Calculated properties

r2SCAN+SOC predicts that Zr2HfSrN4 [#160] has an average DOS within approximately ±0.4 eV of the Fermi level of 0.231 states/eV per atom.